crystal, symmetry, case, method, remark, result
La2TiGaO6, P4/mmm, at 20 GPa, PBEsol+U, doubtful, total density of states (TDOS) at E_F 0.305 states/eV per atom; spin polarization near E_F 61.66 %
cubic Ti3Zn, Pm-3m, same cell size and shape as Ti3Ag, r2SCAN, -, total density of states (TDOS) at E_F 1.147 states/eV per atom; Fermi velocity averaged over the Fermi surface 1.878 10⁵ m/s
rock-salt titanium nitride, -, -, LDA, -, total density of states (TDOS) at E_F 0.395 states/eV per atom; Fermi velocity averaged over the Fermi surface 7.506 10⁵ m/s
δ′-dititanium nitride, I41/amd, -, PBEsol, -, total density of states (TDOS) at E_F 0.403 states/eV per atom
monoclinic NbTi3Si2Ge2, Pm, -, LDA, -, total density of states (TDOS) at E_F 0.639 states/eV per atom
Pd2AuAg, C2/m, -, PBEsol, -, total density of states (TDOS) at E_F 0.580 states/eV per atom; Fermi velocity averaged over the Fermi surface 5.266 10⁵ m/s
orthorhombic TaVO4, Cmmm, -, PBE, -, total density of states (TDOS) at E_F 0.475 states/eV per atom; spin polarization near E_F 95.91 %; highest spin moment of any atom 1.755 μB
rhombohedral MnAl3O6, R3, -, PBEsol, -, total density of states (TDOS) at E_F 0.535 states/eV per atom; spin polarization near E_F 100 %; highest spin moment of any atom 3.234 μB